Crystal, Symmetry, Case, Method, Remark, Result
O3PbTc, "Fd-3m, no. 227", -, DFT (r2SCAN), -, Weiss temperature θW 105 K
C10H10AuClN2S2, C2/c, 197Au Mössbauer spectrum, r2SCAN+rVV10, -, Au Mössbauer ΔEQ -6.86 mm/s; Vzz at the Au nucleus -63.1 ×10²¹ V/m²; asymmetry parameter of the electric field gradient at Au 0.39
Ba3NiSr, "Cc, no. 9", -, r2SCAN+rVV10, -, mean Ba Bader volume 49.2 Å^3; mean Sr Bader volume 57.7 Å^3; mean Ni Bader volume 42.1 Å^3
manganese phosphorus trisulfide (MnPS3), "R-3, no. 148", -, r2SCAN + SOC, -, magnetic anisotropy constant K 0.0037 MJ/m³; magneto-crystalline anisotropy energy E_MCA 0.0024 meV per magnetic atom
MoFe3Pt4, Pmma, -, r2SCAN + SOC, -, magnetic anisotropy constant K 1.24 MJ/m³; magneto-crystalline anisotropy energy E_MCA 0.29 meV per magnetic atom; anisotropy field 3.2 T; κ (magnetic hardness) 1.29; theoretical maximum energy product 187 kJ/m³
Ir2LaPtY2Zn3, "Amm2, no. 38", -, DFT (r2SCAN), -, Vzz at the Ir nucleus 22.6 ×10²¹ V/m²; asymmetry parameter of the electric field gradient at Ir 0.49; Ir NQCC (absolute value) 447 MHz; highest zero-field quadrupole resonance frequency of the Ir nuclei 232 MHz; Vzz at the Pt nucleus -3.83 ×10²¹ V/m²; asymmetry parameter of the electric field gradient at Pt 0.19
N3NbSr2, "C2/c, no. 15", vanadium-on-Nb substitution, r2SCAN with HSE06 band edges, -, Ec − ε(0/-) 0.30 eV
Ti8C5(01-12) [R-3m] with a NdTe(100) [Fm-3m] overlayer, -, -, r2SCAN+rVV10, -, work of separation per unit area 1.39 J m-2; contact potential -0.19 eV
luzonite-type In0.75Ga0.25As, "P-43m, no. 215", In self-interstitial (In_i), r2SCAN+rVV10 with HSE06 band edges, further charges may be stable, number of unpaired electrons (q = +3) 0.00; number of unpaired electrons (q = +2) 1; number of unpaired electrons (q = +1) 0.00
Mo4O11, "Cc, no. 9", -, hybrid DFT (HSE06), -, calculated energy gap 0.46 eV
AgCu2S4Sb, "I-42m, no. 121", -, HSE06 + SOC, -, intrinsic Seebeck coefficient along the a axis at 600 K -313 μV K⁻¹; intrinsic Seebeck coefficient along the a axis at 900 K -158 μV K⁻¹; Seebeck coefficient Sc of the undoped material at 600 K -384 μV K⁻¹; Seebeck coefficient Sc of the undoped material at 900 K -216 μV K⁻¹
Ni0.625Cr0.375O, Fm-3m, random alloy, hybrid DFT (HSE06), "The cell didn't keep the structure that is given, since it was strained by 9%, so its values are those of a distorted form", calculated energy gap 1.15 eV
La2Pt3RhSi4, "P-4m2, no. 115", -, DFT (r2SCAN), "metallic, and in good metals electrons carry most of the heat", B/G 2.42; longitudinal speed of sound 4.87 km s⁻¹; transverse wave speed cT 2.51 km s⁻¹; average acoustic velocity 2.82 km s⁻¹; ΘD 320 K; lower limit of lattice thermal conductivity 0.80 W m⁻¹ K⁻¹
Na3As-type lithium phosphide, -, "Cu interstitial (Cu_i), at the chemical potential limit most favorable to the defect", r2SCAN with HSE06 band edges, -, ΔEf(q = +2) with the Fermi energy at the VBM 0.31 eV; ΔEf(q = +1) with the Fermi energy at the VBM -0.17 eV; ΔEf(q = 0) with the Fermi energy at the VBM 1.10 eV
Fe2Ir6Ru, "P-1, no. 2", -, DFT (r2SCAN), -, asymmetry parameter of the electric field gradient at Ru 0.90
La2O7SrW, "P2_1/c, no. 14", electron transport, r2SCAN + SOC, "The electrons are so heavy that they may hop rather than move in bands, which the calculation assumes", peak τ-scaled power factor σS²/τ at room temperature 7.1 ×10¹⁰ W/(m K² s); peak τ-scaled power factor σS²/τ at 600 K 9.0 ×10¹⁰ W/(m K² s); peak τ-scaled power factor σS²/τ at 900 K 8.7 ×10¹⁰ W/(m K² s)